DFT results

| formula | space group | system | theory | remark | isotropic ⁹¹Zr hyperfine coupling a [MHz] |
|---|---|---|---|---|---|
| monoclinic ZrO2 | P21/c | Ca on Zr's site next to F on O's site, charge 0, spin 1/2, on the O site with 3 Zr at a mean 2.09 Å, about C1 symmetry, nucleus: Zr with 7 O at 2.05 to 2.27 Å, 3.24 Å from the atom with the most spin | hybrid DFT (HSE06) | this charge is never the stable one; the isotropic part is numerically unsure by about 3 MHz; the isotropic part lacks core polarization | 3.58 |